r²SCAN gives Co diffusion by exchange with a vacancy in cubic nickel monoaluminide (space group Pm-3m) (substitutional on the Ni site, paired with V_Ni) (remark: not checked against measurements) a vacancy–solute binding energy, positive for attraction of 0.02 eV.
optB86b-vdW on r2SCAN geometries predicts that In migration by the vacancy mechanism in TiAl3 (space group I4/mmm) (on Al's site, paired with a vacancy of Al) (remark: not checked against measurements) has a vacancy–solute binding energy, positive for attraction of 0.17 eV.